Calculated properties

compound & space group & case & theory & result \\
\hline
FeMnCeGe$_{2}$ & I$\bar{4}$m2 & - & MACE-MPA-0 (machine-learned potential) & lowest optical-branch frequency at the BZ center (negative for an imaginary mode) 94.50 cm^-1 \\
NbLa$_{3}$O$_{7}$ & Pnma & biaxial ε$_{∥}$ = -2.4%, (100) plane & r²SCAN & lowest optical-branch frequency at the BZ center (negative for an imaginary mode) 47.92 cm^-1; ε$_{∞}$ (isotropic average) 4.646; directionally averaged long-wavelength refractive index 2.155 \\
CuAg$_{2}$Co & P4/mmm & - & BEEF-vdW & lowest optical-branch frequency at the BZ center (negative for an imaginary mode) 80.17 cm^-1 \\
LiBa2AgP2 & P-6m2 & - & SevenNet-0 (machine-learned potential) & lowest optical-branch frequency at the BZ center (negative for an imaginary mode) 53.74 cm^-1 \\
C$_{6}$H$_{2}$Cl$_{2}$O$_{4}$ & P2$_{1}$/c & under 3 GPa pressure & rVV10 & lowest optical-branch frequency at the BZ center (negative for an imaginary mode) 83.23 cm^-1 \\
AgMo$_{3}$ & Pm$\bar{3}$n & - & PET-OMAD-S (machine-learned potential) & lowest optical-branch frequency at the BZ center (negative for an imaginary mode) 91.86 cm^-1 \\
PdIr$_{3}$ & Pmmn & - & GGA-PBEsol & lowest optical-branch frequency at the BZ center (negative for an imaginary mode) 105.4 cm^-1 \\
CoTa$_{5}$Si$_{2}$ & P$\bar{4}$m2 & - & PET-OMat-S (machine-learned potential) & lowest optical-branch frequency at the BZ center (negative for an imaginary mode) 88.01 cm^-1 \\
ordered In$_{0.5}$Al$_{2.5}$As$_{2}$Bi & P3m1 & - & SOGGA & lowest optical-branch frequency at the BZ center (negative for an imaginary mode) 14.02 cm^-1 \\
ordered Hg$_{0.6}$Zn$_{0.4}$Se & R3m & - & PET-MAD-S 1.6 (machine-learned potential) & lowest optical-branch frequency at the BZ center (negative for an imaginary mode) 18.73 cm^-1 \\
HfTa$_{2}$SiC$_{4}$ & P3m1 & - & PET-OMat-S (machine-learned potential) & lowest optical-branch frequency at the BZ center (negative for an imaginary mode) 61.42 cm^-1 \\
ZnCoSc & Imma & - & SevenNet-0 (machine-learned potential) & lowest optical-branch frequency at the BZ center (negative for an imaginary mode) 35.82 cm^-1 \\
GaScSi$_{2}$ & P$\bar{3}$m1 & - & SevenNet-l3i5 (machine-learned potential) & lowest optical-branch frequency at the BZ center (negative for an imaginary mode) 54.52 cm^-1 \\
LaCN2Cl & P21/m & -2.4% biaxial strain in the (001) plane & GGA-PBEsol & lowest optical-branch frequency at the BZ center (negative for an imaginary mode) 80.41 cm^-1; ε$_{∞}$ (isotropic average) 4.944; directionally averaged long-wavelength refractive index 2.223 \\
COSe & R3m & under biaxial strain of +4.5% in the (10$\bar{1}$0) plane, other dimensions fixed & LDA & lowest optical-branch frequency at the BZ center (negative for an imaginary mode) 84.13 cm^-1 \\
NpN & P6$_{3}$/mmc & - & PET-OMat-S (machine-learned potential) & lowest optical-branch frequency at the BZ center (negative for an imaginary mode) -33.68 cm^-1 \\